Simulation summary

Within r²SCAN with HSE06 band edges, F on S's site in Li2CdSnS4 (Pmn21) (site 2a at 0 0.34 0.11) (remark: further charges may be stable) is found to have an emission width at 300 K (hole capture at charge -1) of 0.52 eV.
Within r²SCAN with HSE06 band edges, a boron vacancy in Mg$_{2}$BO$_{3}$F (Pnma, No. 62) (at the allowed chemical potentials that minimize its formation energy) is found to have a formation energy with Fermi level in mid gap of 3.94 eV.